First-principles data

* Sn3SSe5 (P3m1): r2SCAN+D3(BJ) orientationally averaged effective hole mass (harmonic average) 0.535 mₑ